- Pb2BiTaO6 (Amm2): HSE06@PBE theoretical Eg (direct) 2.804 eV
- InY4AlN6 (P3m1): HSE06@PBE theoretical Eg (direct) 2.317 eV